Calculated properties

Crystal  Space group  System  Theory  Work function [eV]
CaZnAl  Imm2  (100) surface, 6.8 Å film  HSE  3.55
Sn3AsTe2  C2/m  (001) surface, 6.6 Å film  r2SCAN+rVV10  4.75